We ran r²SCAN+rVV10 on polar orthorhombic (Pca21) ZrO2 with Ce on 12.5% of the cation sites (clamped to the polar phase's (001) plane at 0% biaxial strain, in its own lowest orientation, one quasi-random Zr28Ce4O64 cell) (remark: not checked against measurements) and found that its total energy difference with respect to the Pca2_1 ferroelectric film is 0.0 meV per formula unit.